Computed values

Calculations on SrCuCrAs2 (I-4m2, No. 119) with r2SCAN yield a formation energy per atom of -0.7 eV/atom. Calculations on a mercury substitutional on gold (Hg_{Au}) (14-fold site) in Mg2Au3Ag3 (Immm, No. 71) (1 out of 12) with r2SCAN yield a substitution energy of 0.6 eV. With PET-MAD-S 1.6 (machine-learned potential), we obtain for a neutral S-on-Sn antisite in SnSTe (I41md) (24-atom cell, from the pure elements) a formation enthalpy of 1.5 eV. With rev-vdW-DF2, we obtain for Cs2PdTe2 (C2/m) a theoretical energy gap of 0.8 eV. With r2SCAN, we obtain for a silicon substitutional on germanium (Si_{Ge}) (site 2 of 2) in BaCaRh2Ge2 (P4mm, No. 99) (1 out of 8) a substitution energy of -0.3 eV. Calculations on Y4Au5In (P4/mmm, No. 123) with r2SCAN yield a lattice constant a of 3.581 Å, a cell parameter along the c axis of 17.58 Å, a D_calc of 10.72 g/cm³, an average nearest-neighbor distance of 3.055 Å and a minimum atomic pair distance r_min of 3.004 Å. Calculations on Pd4Ni5 (I4/mmm, No. 139) with r2SCAN yield a volume of 13 Å^3/atom. With r2SCAN, we obtain for the (0001) face of Au5In2Sb2 (P-3m1, No. 164) (13.6-Å-thick slab) a theoretical energy gap of 0.0 eV. With HSE06, we obtain for substitutional gold (Au_{In}) in body-centered tetragonal In (1 out of 32) an electronic density of states near the Fermi level (within about 0.4 eV) of 0.395 states/eV per atom. Calculations on GeSb2Te4 (R3m) with HSE06 yield a theoretical largest energy gap near the Fermi level of 0.423 eV and a theoretical energy of the lowest unoccupied state relative to the highest occupied state of 0.423 eV. Calculations on a neutral Pt-on-Ti antisite in Ti2Pt3Ni3 (Pmmm) (32-atom cell) with PBEsol yield an electronic density of states near the Fermi level (within about 0.4 eV) of 0.656 states/eV per atom. Calculations on CaZnAsCl (R-3m, No. 166) with MVS yield an electron effective mass of 0.38 m_0.